First-principles data

compound, system, method, remark, result
Ni(CH2CHCH) adsorbed on the Al/Ni-terminated (110) surface of NiAl precovered with Al at 12.8 nm⁻², slab area 0.94 × 10⁻¹⁴ cm² per cell, RPBE//rev-vdW-DF2, the same calculation in rev-vdW-DF2 missed its lab check on clean surfaces, "E_f [reference phases: Ni(s), CH4(g), H2(g)] 3.35 eV; change in adsorbate binding energy from the clean surface (positive = weakened, negative = strengthened) -1.50 eV"
Ti(N(CH3)2)Cl2 adsorbed on Al-terminated γ-TiAl(110), -, RPBE//rev-vdW-DF2, the same calculation in rev-vdW-DF2 missed its lab check, "formation energy referenced to solid Ti and gas-phase CH4, NH3, HCl and H2 -1.56 eV"
C vacancy near the interface of SiO2 on 4H-SiC(11-20), "3.8 Å into the 4H-SiC from interface 2, at a site bonded to 4 Si, Fermi level at the VBM of 4H-SiC, against graphite", r²SCAN, one site in one model; a nearby site is lower; a lower state of another sort isn't counted; not checked against measurements, "ΔE_f, charge state +1 3.46 eV"
CHCHCHCHCHC adsorbate on Rh(111), -, RPBE//rev-vdW-DF2, the same calculation in rev-vdW-DF2 missed its lab check, formation energy relative to CH4(g) and H2(g) 7.50 eV
NH2NH adsorbed on the Ru(0001) surface with 1.9 preadsorbed EtCp ligands per nm², slab area 1.59 × 10⁻¹⁴ cm² per cell, rev-vdW-DF2, this method missed its lab check on clean surfaces, formation energy relative to NH3(g) and H2(g) 0.45 eV
"Ti(CH2)(ads) on Si-terminated TiSi2(111), C54 phase", -, rev-vdW-DF2, this method missed its lab check, "E_f [reference phases: Ti(s), CH4(g), H2(g)] 0.40 eV"
substitutional N on the O site in amorphous Ga-Zn-O (Ga:Zn = 2:1), "in place of an O atom that was bonded to Ga at 1.85 and 2.03 Å and Zn at 2.12 and 2.15 Å, Fermi level at the bottom of the conduction band, with 1/2 N2 and 1/2 O2 as references", HSE06 (relaxed in HSE06), "a learned potential made the glass; not checked against measurements, and a related check on crystals missed; one site in one model", ΔE_f (charge 0) 4.70 eV; ΔE_f (charge -1) 3.20 eV
one F atom replacing one O atom in amorphous In-Ga-Zn oxide (In:Ga:Zn atomic ratio 2:2:1), "parent site O, CN = 3: Ga 1.86 Å, In 2.09 Å, In 2.23 Å, Fermi level: CBM, references: ½F2, ½O2", HISS, a learned potential made the glass; not checked against measurements; one site in one model, ΔE_f (charge +1) -0.73 eV; ΔE_f (charge -1) 0.18 eV